The zinc-gallium pair (Zn$_{Al}$–Ga$_{Al}$) in alpha-Al$_2$O$_3$ (charge +1, spin 1, about C1 symmetry, nucleus: Ga with 6 O at 1.88 to 2.08 Å, part of the defect, 4.92 Å from the atom with the most spin) was studied in PBEsol on HSE06 geometries (remark: HSE06, which gave the structure, may spread the hole too far; the isotropic part lacks core polarization), where its ⁶⁹Ga isotropic hyperfine coupling equals -9.90 MHz and its b(⁶⁹Ga) (axial hf term, A∥ = a + 2b) equals 0.41 MHz.
Within HSE06 hybrid DFT, the tin-lithium pair (Sn$_{Ga}$–Li$_{Ga}$) in GaN (charge 0, spin 1/2, about C1 symmetry, nucleus: Ga with 4 N at 1.92 to 1.95 Å, 1.95 Å from the atom with the most spin) (remark: the isotropic part lacks core polarization) is found to have a ⁶⁹Ga isotropic hyperfine coupling of -93.9 MHz and a b(⁶⁹Ga) (axial hf term, A∥ = a + 2b) of 2.58 MHz.
The lithium-carbon pair (Li$_{i}$–C$_{O}$) in β-Ga$_2$O$_3$ (charge 0, spin 1/2, on the O site with 4 Ga at a mean 2.01 Å, about C1 symmetry, nucleus: Ga with 5 O at 1.89 to 2.14 Å, 1 C at 2.00 Å and 1 Li at 2.27 Å, 2.0 Å from the atom with the most spin) was studied in DD-PBE0 on HSE06 geometries (remark: this charge is never the stable one; the isotropic part lacks core polarization), where its ⁶⁹Ga isotropic hyperfine coupling equals -118 MHz and its b(⁶⁹Ga) (axial hf term, A∥ = a + 2b) equals 2.80 MHz.
The hydrogen-vacancy pair (H$_{i}$–Va$_{P}$) in GaP (charge -1, spin 1/2, about Cs symmetry, nucleus: Ga with 4 P at 2.35 to 2.37 Å, 3.97 Å from the atom with the most spin) was studied in PBEsol on HSE06 geometries (remark: the isotropic part lacks core polarization), where its ⁶⁹Ga isotropic hyperfine coupling equals 143 MHz and its b(⁶⁹Ga) (axial hf term, A∥ = a + 2b) equals 6.52 MHz.
The vacancy-magnesium pair (Va$_{As}$–Mg$_{Ga}$) in GaAs (charge +1, spin 1/2, about C3v symmetry, nucleus: Ga with 3 As at 2.42 to 2.43 Å, with the most spin, mean of 3 alike) was studied in HSE06 hybrid DFT (remark: this charge is never the stable one; not fully relaxed; the isotropic part lacks core polarization), where its ⁶⁹Ga isotropic hyperfine coupling equals 65.0 MHz and its b(⁶⁹Ga) (axial hf term, A∥ = a + 2b) equals 29.6 MHz.